r²SCAN gives AlGa$_{3}$O$_{14}$Sn$_{4}$ (space group P1, no. 1) a calculated band gap of 2.3 eV.